DFT results

Within DFT-LDA, orthorhombic Co3Pd in Pmmn is found to have a N(E) within ~0.2 eV of E_F of 0.804 states/eV per atom, a spin polarisation near the Fermi level of -60.53 % and a maximum atom-resolved spin moment of 1.678 μ_B.
rhombohedral TiVN2 in R-3m (uniaxially strained by -1.2% along [11-20]) was studied in WC, where its N(E) within ~0.2 eV of E_F equals 0.537 states/eV per atom and its average Fermi velocity equals 4.791 10⁵ m/s.
Within DFT-LDA, famatinite (Cu3SbS4) (uniaxially strained by -1.6% along [110]) is found to have a N(E) within ~0.2 eV of E_F of 0.171 states/eV per atom.
Within OFR2, orthorhombic BaCu3O4 in Cmmm is found to have a N(E) within ~0.2 eV of E_F of 0.137 states/eV per atom and a spin polarisation near the Fermi level of 35.09 %.
Within hybrid DFT (HSE06), BaAgSn6 in P4/mmm is found to have a N(E) within ~0.2 eV of E_F of 0.350 states/eV per atom.
rhombohedral Cu4GeTe5 in R-3m was studied in r2SCAN+rVV10 (remark: doubtful), where its N(E) within ~0.2 eV of E_F equals 0.536 states/eV per atom.
Ru3Ni2Cu in P4mm was studied in BEEF-vdW, where its N(E) within ~0.2 eV of E_F equals 1.327 states/eV per atom.
Within DFT (PBEsol), tetragonal Nb8Tl in I4/mmm is found to have a N(E) within ~0.2 eV of E_F of 1.026 states/eV per atom, a Voigt–Reuss–Hill shear modulus of 39.56 GPa, an E_Hill of 110.2 GPa, an elastic stiffness c11 of 204.0 GPa, an elastic stiffness c12 of 172.7 GPa and an elastic stiffness c13 of 132.3 GPa.
Within DFT (r2SCAN), tetragonal Ti2Fe3Al in P4/mmm (uniaxially strained by +2% along [001]) is found to have a N(E) within ~0.2 eV of E_F of 0.840 states/eV per atom, a total energy per atom referenced to zero strain of 4.478 meV/atom and a uniaxial stress σ (positive in tension) of 6.247 GPa.
Within BEEF-vdW, ScNi6Bi in P4/mmm is found to have a N(E) within ~0.2 eV of E_F of 0.580 states/eV per atom.
tetragonal Co2ZrSi2 in I4/mmm was studied in v2-sregTM, where its N(E) within ~0.2 eV of E_F equals 0.475 states/eV per atom.
WC-type NbN in P-6m2 (+0.75% shear, axes [1-100] and [0001]) was studied in DFT (r2SCAN), where its N(E) within ~0.2 eV of E_F equals 0.090 states/eV per atom, its total energy per atom referenced to zero strain equals 0.447 meV/atom and its shear component of the stress tensor equals 1.701 GPa.
A two-dimensional (2D) nanosheet of ordered NbS1.5Te0.5 (uniaxial Δa/a_0 = +0.8%, with a the shortest lattice vector) was studied in hybrid DFT (HSE06), where its N(E) within ~0.2 eV of E_F equals 0.393 states/eV per atom, its total energy per atom referenced to zero strain equals 0.401 meV/atom and its uniaxial stress (tension positive) equals 0.662 N/m.
Within DFT (PBEsol), ZrAuAl in Imma (on the lattice of ZrCuAl) is found to have a N(E) within ~0.2 eV of E_F of 0.881 states/eV per atom.
Within vdW-DF-cx, hexagonal YZnAl in P63/mmc (-2.4% biaxial strain parallel to (0001)) (remark: doubtful: the average over energy may be far from the value at the Fermi level itself, and can even change the other way) is found to have a N(E) within ~0.2 eV of E_F of 0.574 states/eV per atom.
RuPdP in F-43m was studied in MS1, where its N(E) within ~0.2 eV of E_F equals 0.357 states/eV per atom and its average Fermi velocity equals 7.930 10⁵ m/s.